DFT results

When MgCdF4 (P4/mmm, tetragonal) is calculated with r²SCAN (remark: doubtful: it includes the strain energy of another functional's geometry), the E_mix (ref. CdF2 and MgF2, both Fm-3m) is 32.60 meV atom⁻¹. When Mg3CdF8 (Pm-3m, cubic) is calculated with CHGNet 0.3.0 (machine-learned potential) (remark: doubtful: the cell and its end members may not have kept one structure), the E_mix (ref. CdF2 and MgF2, both Fm-3m) is 35.54 meV atom⁻¹.